- RuNiSi4 (R-3m): MACE-MPA-0 (machine-learned potential) (remark: without LO-TO splitting) highest optical phonon frequency at Γ 343 cm⁻¹